Calculated properties

Calculations on Ga (I-43d) (+1% biaxial strain in the (111) plane) with r2SCAN yield an electronic DOS in a window of about ±0.2 eV centered on the Fermi energy of 0.370 states/eV per atom, a strain energy per atom of -0.108 meV/atom and an average in-plane stress (σxx + σyy)/2 (tensile > 0) of 0.369 GPa. Calculations on GeSiCSn (Pmm2, orthorhombic) with PBEsol yield an electronic DOS in a window of about ±0.2 eV centered on the Fermi energy of 0.289 states/eV per atom and a mean Fermi velocity ⟨vF⟩ of 8.149 10⁵ m/s. With LDA, we obtain for La₂FeMnO₆ (Fm3̄m, cubic) an electronic DOS in a window of about ±0.2 eV centered on the Fermi energy of 0.418 states/eV per atom, a spin polarisation in the vicinity of the Fermi level of -54.93 %, a Voigt–Reuss–Hill shear modulus of 102.7 GPa, an aggregate Young's modulus Y (VRH) of 258.0 GPa, a C11 of 334.6 GPa and a C12 of 96.91 GPa. Calculations on TiMoCSn (Pmm2) (at 3 GPa) with PBEsol yield an electronic DOS in a window of about ±0.2 eV centered on the Fermi energy of 1.022 states/eV per atom.